First-principles data

Neutral Vac_Sc in Sc-Cu compound ScCu5 (space group F-43m) (48-atom supercell, Cu-rich conditions) was studied in r2SCAN+D3(BJ)-ATM (remark: doubtful), where its energy of formation equals 2.6 eV.